Computed values

rev-vdW-DF2 run on Q³ α-cristobalite SiO2(101) surface (4.9 SiOH nm⁻²), band of the antisymmetric Hf-O stretch of O bonded to C and Hf (one mode per cell) at the reacting site after the step O-H* + Hf(OEt)4 → O-Hf(OEt)3* + EtOH, 1.6 nm² cell (remark: not checked against measurements; the product may have lower forms) finished: I_IR per cell (E ⊥ surface) = 0.2 km/mol